Simulation summary

LiNbO3 (R3c), LiNbO3-type structure, in shear on (01-12) along [01-1-1], other stresses relaxed
functional: RPBE
shear component of the Cauchy stress at an imposed shear strain of 1.4%: 0.89 GPa
shear component of the Cauchy stress at an imposed shear strain of 3.5%: 2.22 GPa
shear component of the Cauchy stress at an imposed shear strain of 5.2%: 3.27 GPa
shear component of the Cauchy stress at an imposed shear strain of 6.1%: 3.75 GPa
shear component of the Cauchy stress at an imposed shear strain of 7%: 4.20 GPa
shear component of the Cauchy stress at an imposed shear strain of 7.9%: 4.56 GPa

third transition state in the aqueous cleavage of the Si-O bond of Si(OSiH3)2F-OSiH3 (a cluster model of SiO2) by HF with H3PO4, 3 further explicit waters, etchant at 1 mol/L, its parts already together, associative path; at this point: Si-O breaks
functional: ωB97M-V/SMD//B3LYP-D4
Wiberg bond order (WBO) of the silicon–oxygen bond to the leaving group: 0.28
partial charge on the central Si from IAO population analysis: 1.99 e
IAO charge q(O) of the leaving atom: -0.86 e

an isolated pair of neutral Na and Nb atoms, lowest electronic state found, head-on collision, by centre-of-mass energy
functional: scalar-relativistic ωB97M-V
remark: not checked against measurements
distance of closest approach at 1 eV: 2.092 Å
distance of closest approach at 3 eV: 1.851 Å
distance of closest approach at 10 eV: 1.530 Å
distance of closest approach at 30 eV: 1.260 Å
distance of closest approach at 100 eV: 0.948 Å
distance of closest approach at 300 eV: 0.698 Å

amorphous InGaZnO4 (cooled at 3 K/ps), O atom (bonded to 2 In and 1 Ga; to 3 In and 1 Ga without the defect; 3.45 Å from the defect) at an O vacancy (charge 0; the missing O was bonded to 3 In; nearest metals In at 1.7 Å, In at 2.1 Å, In at 2.4 Å, Ga at 2.9 Å and Ga at 3.5 Å)
functional: LAK on r2SCAN geometries
remark: such values missed their lab check; a learned potential made the glass
nuclear quadrupole coupling constant C_Q of ¹⁷O: 3.03 MHz

adsorbed 1,3-C6H8 (cyclohexadiene) on Co(0001), chd: 1,3-cyclohexadiene
functional: rev-vdW-DF2
shortest C–Co bond length between adsorbate and surface: 2.00 Å
shortest H–Co bond length between adsorbate and surface: 1.83 Å
longest intra-adsorbate C-C bond length: 1.53 Å
internal C-H bond length of the adsorbate: 1.14 Å

Ti (titanium) (P6<sub>3</sub>/mmc), substitutional silver impurity (Ag<sub>Ti</sub>)
functional: r2SCAN
magnetic moment on the Ag atom: 0.0 Bohr magnetons
trace of the relaxation volume tensor: -0.7 Å³
minimum Ag-Ti distance: 2.88 Å

α-cristobalite SiO2(101) with 4.9 single silanols per nm², reaction O-Hf(NEtMe)3* + O3 → O-Hf(NEtMe)2(NMeCHMe-OOOH)* (oxidant's insertion; following O-H* + Hf(NEtMe)4 → O-Hf(NEtMe)3* + HNEtMe; the grafted Hf is bonded to one O and one OH of the surface), 1.63 nm² cell
functional: HSE06-D3(BJ)//r2SCAN+rVV10
remark: not checked against measurements; an electron probably moves on adsorption; its electronic state is in doubt; the surface has already gained unpaired spins
adsorption energy before reaction, E(adsorbed) − E(separated): -1.32 eV

gas-phase reaction Ti(NEtMe)(OMe)3 → Ti(NHMe)(OMe)3 + C2H4
functional: r2SCAN-D4//PBE0-D3(BJ)
remark: not checked against measurements
molar enthalpy of reaction, Δ_rH_m, at 298 K: 90.4 kJ/mol

AlSb (aluminum antimonide) (F-43m), sulfur replacing antimony (S<sub>Sb</sub>), growth conditions chosen to minimise the dopant's formation energy, chemical potentials of -2.1 eV (S) and -0.48 eV (Sb) referenced to the elements
functional: r2SCAN+rVV10 with HSE06 band edges
remark: not checked against measurements
formation energy in the +1 charge state with the Fermi level at the valence band maximum: 0.32 eV
formation energy in the 0 charge state with the Fermi level at the valence band maximum: 1.82 eV
defect formation enthalpy with the Fermi energy at midgap: 1.20 eV

fluorine–antimony neutral-atom pair in isolation, ΔE = E<sub>pair</sub> − ΣE_atom, lowest electronic state identified
functional: scalar-relativistic LDA
remark: not checked against measurements
interatomic potential at 1.8 Å: -5.223 eV

amorphous Al2O3 with 7.2 OH per nm², Mo(CO)6 adsorbed on a full inhibitor layer of butyl(dimethylamino)dimethylsilane (bound by SiMe2(nBu)(NMe2) + H* → SiC6H15* + C2H7N; 2.7 per nm²), less one molecule per cell,, 1.11 nm² cell
functional: transition-state theory on r2SCAN+rVV10
remark: not checked against measurements; one patch of a glass that a learned potential made; the reference layer relaxed to a lower form; the slab has a lower form; with estimated vibrations
Arrhenius desorption activation energy of the intact molecule at 250 °C: 0.36 eV
log10 of the prefactor of molecular desorption in s⁻¹ at 250 °C: 16.4
lg(k<sub>des</sub>/s⁻¹), molecular desorption, T = 150 °C: 12.1
lg(k<sub>des</sub>/s⁻¹), molecular desorption, T = 250 °C: 12.9

H-covered Si(001)-2×1 with unrebonded SB steps, reaction SiCl4(g) + H* → SiCl3* + HCl(g) (exchange with a surface group; the two bonds swap partners) at a surface Si atom at a step's edge, 4.73 nm² cell
functional: transition-state theory on ωB97M-V//r2SCAN+rVV10
remark: not checked against measurements
log10 of the rate constant in s⁻¹ from the adsorbed state at 800 °C: -0.2
log10 of the rate constant in s⁻¹ from the adsorbed state at 1000 °C: 1.8

ion-pair process e⁻ + Ir(CO)<sub>2</sub>(NO) → [Ir(CO)<sub>2</sub>]⁻ + [NO]⁺ + e⁻ (gas phase)
functional: CCSD(T)//ωB97X-D3(BJ)
remark: not checked against measurements; some of this molecule's thresholds have a large triples correction
E<sub>th</sub> (thermochemical, 0 K): 9.16 eV

single In atom on freestanding monolayer 1H-MoSe<sub>2</sub> with an O_Se substitutional defect in the upper face
functional: HSE06+rVV10 on r2SCAN+rVV10 geometries
remark: the same calculation in r2SCAN+rVV10 missed its lab check
E<sub>ads</sub> at the most favorable site, referenced to the isolated atom, positive for binding: 1.90 eV
transition-state energy for penetration relative to the free atom: 2.90 eV
energy at the global minimum site vs. adatom on the pristine sheet: -0.57 eV
energy at the through-sheet saddle point with respect to an adatom on the defect-free sheet: 4.22 eV

amorphous In-Ga-Zn-O (In:Ga:Zn = 3:1:2), O atom (bonded to 2 In, 1 Ga and 1 Zn; 3.68 Å from the defect) at interstitial H (charge +1; as a hydroxyl; nearest metals In at 2.6 Å, In at 2.6 Å, In at 2.7 Å, Ga at 2.8 Å and Ga at 2.9 Å)
functional: LAK on r2SCAN geometries
remark: such values missed their lab check; a learned potential made the glass
nuclear quadrupole coupling constant C_Q of ¹⁷O: 2.54 MHz

BAs (F-43m), twin lamella three spacings thick on (111), both faces together, repeated every 50 Å
functional: HSE06 on r2SCAN geometries
remark: not checked against measurements; a shift away from the gap comes only from the repetition
computed bandgap narrowing: -0.008 eV
valence band maximum relative to that of the perfect crystal: 0.035 eV
conduction-band-edge shift with respect to the defect-free crystal, ΔE<sub>CBM</sub>: 0.043 eV

bare Cu(111), ordered monolayer of the carboxylic acid C19H38O2 (R-COOH → RCOO* + ½ H2, R = octadecyl), 5.21 molecules per nm², 2 per cell
functional: BEEF-vdW on rev-vdW-DF2 geometries
remark: not checked against measurements
per-molecule reaction energy ΔE<sub>r</sub> (from the uncoated surface and gaseous reactant, ΔE<sub>r</sub> < 0 favorable): -1.49 eV
bare-surface work function Φ<sub>0</sub>: 4.99 eV

monoclinic (P21/c) Hf0.5Zr0.5O2 with Sc on 12.5% of the cation sites and compensating vacancies on 3.12% of the O sites, clamped to the polar phase's (001) plane at +2% biaxial strain, in its own lowest orientation, one quasi-random Hf14Zr14Sc4O62 cell
functional: r2SCAN+rVV10
mass density: 7.397 g/cm^3
effective polar-mode frequency: 349 1/cm

β-Si3N4 (P63/m), Mg on Si's site next to O on N's site, charge -1, on the N site with 3 Si at 1.73 Å, atom: O with 2 Si at 1.68 to 1.69 Å and 1 Mg at 1.98 Å, part of the defect
functional: PBEsol ΔSCF on r2SCAN geometries
remark: such values missed their lab check
O 1s XPS chemical shift vs. O on the N site (q = +1): -1.88 eV

WN (tungsten mononitride) (Pm-3m), Ni solute, chemical potentials bounded by the elemental phases or spontaneous vacancy formation, competing compounds not considered
functional: PBEsol on r2SCAN geometries
remark: not checked against measurements; this route is in doubt
W-rich equilibrium activation enthalpy of interstitial diffusion, with its most stable site as the zero of energy: 5.44 eV
N-rich equilibrium activation enthalpy of interstitial diffusion, with its most stable site as the zero of energy: 5.60 eV

acid dissociation [AsCl(OH)<sub>2</sub>] ⇌ [AsOCl(OH)]⁻ + H⁺ in water
functional: PBE0-D3(BJ)/SMD//B3LYP-D4 with 12 explicit outer waters
remark: the same calculation in ωB97M-V/SMD missed its lab check; the method's mean absolute error on like measurements is 2.2 log units
acidity constant pK_a at 25 °C: 5.9

LaF<sub>3</sub> (0001) surface, ligand transfer F* + HCl → Cl* + HF, which hands Cl to a top La atom (originally bonded to 9 F), A = 1.33 nm² per surface cell
functional: r2SCAN+rVV10
zero-point energy contribution to the activation energy from the adsorbed state: 0.01 eV
ZPE correction to E<sub>TS</sub> (referenced to separated reactants): 0.06 eV
zero-point vibrational energy correction to the adsorption energy before reaction: 0.05 eV
change in zero-point energy from the separated reactants to the separated products: 0.05 eV

CoCl<sub>2</sub> (10-14) surface, reaction Co* + Cl* + HNMe2(g) → Co(NMe2)* + HCl(g) at a top Co atom (originally bonded to 5 Cl), A = 1.49 nm² per surface cell
functional: r2SCAN+rVV10
remark: not checked against measurements
reaction energy of the ligand's uptake: 0.62 eV

reaction Ru(C6H6)(chd)(g) + 6 N2H4(g) → Ru(s) + 12 HCN(g) + 13 H2(g), chd: 1,3-cyclohexadiene
functional: CCSD(T) with measured sublimation enthalpies
enthalpy change of the reaction at 298 K: 7.65 eV